With DFT-PBE, we obtain for the (100) surface of Ru5Ni (Pmn21) (4.1 Å film) a work function of 4.41 eV.
With DFT-PBEsol, we obtain for the (112̄0) facet of WC-type NbN (8.9 Å thick layer) a work function of 4.13 eV. As measured, NbN (phase not stated) has a work function of 3.92 eV.
Calculations on a (100) film of TaAl3 (about 8 Å thick, with Ga for the outermost Al) with DFT-PBE yield a work function of 4.40 eV.
With DFT-PBEsol, we obtain for the (100) facet of Ti₂GeSi₃ (C2) (4.2 Å thick layer) a work function of 4.30 eV.
Calculations on the (001) surface of Mo (Im-3m) (9.5 Å film) with DFT-PBE yield a work function of 3.83 eV. In experiments on it, the work function is 4.4 eV (single crystal, (001) face).
Calculations on a 2D form of GeBiSbSe₄ (R3m) (2-layer stack) with DFT (LDA) (remark: doubtful) yield a work function of 4.70 eV.
With DFT-PBE, we obtain for the (100) facet of sodium manganese phosphide (NaMnP) (P4/nmm) (5.6 Å thick layer) a work function of 3.15 eV.
With PBE+D3, we obtain for a (100) film of CaN2 (about 9 Å thick, with Sr for the outermost Ca) a work function of 2.18 eV.
Calculations on the (010) surface of Hf4ZrN5 (Immm) (9.1 Å film) with rev-vdW-DF2 yield a work function of 2.44 eV.
Calculations on the (110) facet of intermetallic Fe₂CoNi (Pmmm) (8.1 Å thick layer) with DFT (r2SCAN) yield a work function of 4.94 eV.
With DFT (LDA), we obtain for the (101̄1) facet of intermetallic LaAl₂Pb₂ (P3̄m1) (3.6 Å thick layer) a work function of 4.12 eV.
Calculations on the (001) surface of FeB-type TiSi (Pnma) (5.0 Å film) with rev-vdW-DF2 yield a work function of 4.53 eV.